Calculated properties

## Ta₂O₅ (Cmcm), neutral Ta vacancy (V(Ta)), cell size N_atoms = 42
TPSSh results
calculated E_LUMO − E_HOMO: 1.762 eV
net spin magnetisation per cell: 1 μ_B
maximum local spin moment: 0.455 μ_B

## Cd₂Zn₄S₃Te₃ (P3m1), Cd-site Ag (Ag(Cd)) (next to 3 S and 1 Te), 1 of 8 replaced
HSE06 results
calculated E_LUMO − E_HOMO: 0.000 eV

## LaCuZr2N4 (P21/m)
PBEsol results
remark: doubtful: it relaxed to a cell whose proportions differ from the given one's by over 8%
calculated E_LUMO − E_HOMO: 0.020 eV

## kesterite-type Cu₂ZnGeS₄, Cu-site Pd (Pd(Cu)) (site 1 of 2), 1 of 8 replaced
optB86b-vdW results
calculated E_LUMO − E_HOMO: 0.000 eV

## In₄As₃Sb (Pmm2), neutral In vacancy (V(In)) (next to 3 As and 1 Sb), cell size N_atoms = 32
r2SCAN+D4 results
calculated E_LUMO − E_HOMO: 0.000 eV

## InGa3Al2P6 (C2), neutral P interstitial, 36-atom cell
HSE06 results
calculated E_LUMO − E_HOMO: 0.673 eV
net spin magnetisation per cell: 1 μ_B
maximum local spin moment: 0.192 μ_B

## Cd₂Zn₄S₃Se₃ (P3m1), S-site P (P(S)) (site 1 of 3), 1 of 12 replaced
HSE06 results
calculated E_LUMO − E_HOMO: 0.000 eV

## InAl₃Te₄ (P6₃mc), Al-site Si (Si(Al)) (site 2 of 3), 1 of 18 replaced
LDA results
calculated E_LUMO − E_HOMO: 0.000 eV